PBEsol+U+V (U and V by linear response) predicts that BaDy2MnO5 [Pnma] (element: Mn) (remark: 4f moments left out) has a maximum local magnetic moment (PBEsol+U+V) of 3.99 μB.
PBEsol+U+V (U and V by linear response) gives LiV4O10 [P-1] (element: V) a maximum local magnetic moment (PBEsol+U+V) of 0.68 μB.